First-principles data

According to r2SCAN+rVV10, Ba2LaTh2Sb3S2 (#139) has a magnetization M of 0.00 μ_B/atom.
According to r2SCAN, Rb3Nb8O12 (#107) (remark: the magnetic order is undecided) has a magnetization M of 0.04 μ_B/atom.
According to r2SCAN, BaMgGe (#129) has a magnetization M of 0.00 μ_B/atom.
According to HSE06, PbTiO4 (#109) has a magnetization M of 0.00 μ_B/atom.